Simulation summary

When Na3LiMg2Zn2F12 [I4_1/acd, No. 142] is calculated with r²SCAN, the bulk elastic modulus is 50 GPa.

When NiAu17In9Sn9 [P31m] is calculated with r²SCAN, the volume is 22.2 Å^3/atom.

When Co4Si2BP [P1, No. 1] is calculated with r²SCAN, the formation energy from the elements is -0.26 eV per atom.

When Sr3Mg4ON4 [C2/m, No. 12] is calculated with r²SCAN, the formation energy from the elements is -1.19 eV per atom.

When La2O3 (lanthanum oxide) [Pbcn, No. 60] is calculated with HSE, the calculated energy band gap is 5.39 eV. Experimentally, La2O3 (P-3m1) has a band gap of 6.0 eV.

We ran HSE on Ti2GeSeS4 [P2_1/m, No. 11] and found that its calculated energy band gap is 0.33 eV.

We ran r²SCAN on alumotantite (aluminum tantalate) and found that its G is 143 GPa and its elastic modulus is 363 GPa.

We ran r²SCAN on Y2Te2S [R-3m, No. 166] and found that its volume is 31.6 Å^3/atom.

When TiV2O4 [P1] is calculated with r²SCAN, the bulk elastic modulus is 165 GPa.

When PbMg2ZrO6 [R-3, No. 148] is calculated with HSE, the calculated direct gap Eg^dir is 3.46 eV and the calculated E_gap with SO coupling is 3.42 eV.

When pyrochlore lanthanum dititanate is calculated with HSE, the net magnetic moment μ is 0.00 μB/atom.

When Na2SnSe2 [P2/c, No. 13] is calculated with r²SCAN, the volume is 27.6 Å^3/atom.